crystal; symmetry; method; enthalpy of formation [eV/atom]
rhombohedral CdZn3O4 (cadmium zinc oxide); R-3m; r2SCAN; -1.43
tetragonal LaRhP (lanthanum rhodium phosphide); I41md; PBEsol; -1.29